| formula | symmetry | functional | result |
|---|---|---|---|
| Ta8C8Te | P-42m | a learned potential, on a structure that the potential relaxed and DFT didn't | equilibrium volume V_0 from ML force field relaxation only (no DFT relaxation) 13.34 Å^3/atom; ΔE_f with both energy and relaxation from an ML potential instead of DFT -0.506 eV atom⁻¹; machine-learned force field energy above the hull of competing phases (MLFF-optimised geometry, not optimised by DFT) 191 meV/atom |
| Mg2Hg7Se2S7 | Imm2 | r2SCAN | optical dielectric constant calculated with r2SCAN 8.14 |
| KTi2As2O | I4/mcm | r2SCAN | shear modulus μ 32 GPa; Young's modulus 79 GPa |
| RbZnGaSb2O8 | P4_2/m | r2SCAN | mass density 6.02 g cm⁻³; formation energy ΔE_cp relative to the most competing phases 16 meV/atom; cohesive energy E_c 4.28 eV atom⁻¹ |